## Cu3AgBr2Cl6 (space group Cm)
HSE06+D3(BJ) results
remark: doubtful: a missing or small moment may come from starting with too little spin, or none
magnetic moment: 0.2 μ_B/atom

## MnNiF6 (space group R-3), (11-20) surface, 12.4 Å film
HSE06 results
magnetic moment: 0.6 μ_B/atom

## Cs2NpBr6 (111) (space group Fm-3m), 6.3 Å thick
r2SCAN results
magnetic moment: 0.3 μ_B/atom

## RuZn2Si, (10-10) film, about 10 Å thick (on the ordered crystal's own axes), with Fe for the outermost Ru
r2SCAN results
magnetic moment: 0.2 μ_B/atom

## Hf2CrN3 (001) (space group I4/mmm), 13.1 Å thick
r2SCAN+rVV10 results
magnetic moment: 0.5 μ_B/atom

## Ni3In (space group P63/mmc)
HSE06 results
magnetic moment: 0.4 μ_B/atom

## Ba3IrO6, slab cut parallel to the (010) plane, roughly 12 angstroms thick, using the ordered phase's crystallographic axes
PBEsol results
remark: not the ground state
magnetic moment: 0.3 μ_B/atom

## ZrVTe4 (space group P2/m), 2D form, number of layers: 2
TM results
magnetic moment: 0.2 μ_B/atom

## Y2Co3Ge (10-10) (space group P63/mmc), 9.0 Å thick
HSE12s results
magnetic moment: 0.8 μ_B/atom

## MnZn2N3 (100) (space group Cmc21), 14.1 Å thick
PBEsol results
remark: not the ground state
magnetic moment: 0.3 μ_B/atom

## Cr2Ga2SeS5 (space group Cm)
HSE06 results
magnetic moment: 0.6 μ_B/atom

## Mn2Ge (001) (space group I4/mmm), 18.4 Å thick
LDA results
magnetic moment: 1.0 μ_B/atom